Calculated properties

[DFT (PBE)] NbWSe4, 2D sheet, in-plane εxx = εyy = +0.5%: work function φ = 5.33 eV
[PET-MAD-S 1.6 (machine-learned potential)] Zn3O4 (Fd-3m): lowest optical-branch frequency at the BZ center (negative for an imaginary mode) = 132.8 cm-1
[r2SCAN meta-GGA] AlB2As3 (P3m1): C33 = 272.6 GPa, C44 = 68.76 GPa, isotropic Poisson ratio (VRH) = 0.195, HV (empirical estimate) = 12.21 GPa, polycrystalline longitudinal elastic wave velocity vl = 6.848 km s⁻¹, transverse elastic wave velocity in the polycrystal = 4.218 km s⁻¹
[vdW-DF-C09] Ba2AlTaO6 (P4/mmm), (100)-plane biaxial strain: -2%: calculated energy gap = 0.73 eV
[PBE+D3(BJ)] ordered In0.25Ga0.75S (P3m1), +1.5% uniaxial deformation along [1-100]: cell volume per atom = 22.9 Å³/atom
[PET-OMAD-S (machine-learned potential)] PtCdAl2 (P-3m1): lowest optical-branch frequency at the BZ center (negative for an imaginary mode) = 46.96 cm-1
[DFT (PBE)] AlB2-type NbB2, under 10 GPa pressure: calculated energy gap = 0.00 eV; vs expt.: NbB2 (AlB2 type, P6/mmm) at ambient pressure: band gap = 0 eV (a metal, no gap)
[HSE06@PBE] cubic perovskite PbZrO3, starting symmetry: Pmmm: calculated energy gap = 3.50 eV
[r²SCAN+rVV10] NbFeBi (F-43m), using the NbFeSb cell parameters: net magnetic moment μ = 0.00 μ_B/atom
[r2SCAN meta-GGA] Hf2PtS5Se, 2D sheet: calculated energy gap = 1.34 eV
[rev-vdW-DF2] HfTe2 (P-3m1), +2.4% uniaxial deformation along [0001] (remark: without LO-TO splitting): highest-frequency Γ mode without LO–TO splitting = 173 cm-1
[r2SCAN meta-GGA] HfVN2 (Pmmn): ΘD (elastic) = 591.1 K
[DFT (PBE)] Bi2O2Se (I4/mmm), +1.5% uniaxial strain along [001], other dimensions held: E_strain = 1.199 meV atom⁻¹, stress along the uniaxial loading direction (positive for tension) = 1.680 GPa
[DFT (PBE)] Sr2AlNbO6 (P4/mmm): calculated minimum direct band gap = 1.029 eV
[PET-MAD-S 1.6 (machine-learned potential)] NiAl2 (P-3m1), -1.6% uniaxial deformation along [0001]: cell volume per atom = 13.4 Å³/atom
[DFT (PBEsol)] ZnSiO3 (Ibam), uniaxial [100] strain of +1.5%, laterally clamped: me* = 0.46 m_e
[PET-OMat-S (machine-learned potential)] Zr2WMo3N6 (P3m1): formation enthalpy = -0.70 eV/atom
[r2SCAN meta-GGA] BaSrTi2O6 (P4/mmm): lattice parameter a = 5.590 Å, lattice parameter c = 3.947 Å, density = 5.609 g/cc, mean NN distance = 2.137 Å, min. Ba–1NN distance = 2.795 Å, longest Ba–neighbour distance in the first coordination sphere = 2.815 Å
[DFT (PBEsol)] InCu3O2 (Pmma) (remark: doubtful: it includes the strain energy of another functional's geometry): formation enthalpy = -0.39 eV/atom
[DFT (PBEsol)] NiMn (P4/mmm), +0.75% uniaxial deformation along [001]: average strain perpendicular to the loading direction = -0.262 %
[DFT-LDA] Ni3Sn2Sb2 (C2/m): min. Ni–1NN distance = 2.477 Å, longest Ni–neighbour distance in the first coordination sphere = 2.818 Å
[r2SCAN meta-GGA] Ga5InN6 (P3m1) (remark: doubtful: it includes the strain energy of another functional's geometry): formation enthalpy = -0.51 eV/atom
[r2SCAN meta-GGA] GeSnSTe (P4/mmm), at 2 GPa: cell volume per atom = 25.0 Å³/atom
[PBE+D3(BJ)] WReS2Te2 (P-6m2): near-Fermi-level density of states (DOS, window half-width ≈ 0.2 eV) = 0.375 states/eV per atom
[DFT-LDA] BaGe (P6_3/mmc), starting model isostructural with NiAs: formation enthalpy = -0.09 eV/atom
[MACE-MPA-0 (machine-learned potential)] SnGe2Se2Te (Immm): lowest optical-branch frequency at the BZ center (negative for an imaginary mode) = -93.61 cm-1
[DFT (PBE)] LiLaPbP2 (Pmmm), (001)-plane biaxial strain: -2.25%: near-Fermi-level density of states (DOS, window half-width ≈ 0.2 eV) = 0.289 states/eV per atom, average of the two in-plane principal stresses (tension taken as positive) = -3.536 GPa
[PET-MAD-S 1.6 (machine-learned potential)] TiGe (Fm-3m) (remark: without LO-TO splitting): highest-frequency Γ mode without LO–TO splitting = 303 cm-1
[PBE+D3(BJ)] BiTe (R-3m): near-Fermi-level density of states (DOS, window half-width ≈ 0.2 eV) = 0.604 states/eV per atom, avg. Fermi velocity vF = 11.91 10⁵ m/s, E − E(P-3m1) = 101.0 meV atom⁻¹
[MACE-MPA-0 (machine-learned potential)] CoCuAl2 (R3m): C44 = 46.13 GPa, isotropic Poisson ratio (VRH) = 0.336, polycrystalline longitudinal elastic wave velocity vl = 5.792 km s⁻¹, transverse elastic wave velocity in the polycrystal = 2.876 km s⁻¹, ΘD (elastic) = 405.4 K
[DFT (PBE)] Pb2HfTiS6 (Pmm2): formation enthalpy = -0.95 eV/atom
[DFT (PBEsol)] MgBeO2 (P3m1): bulk modulus = 151 GPa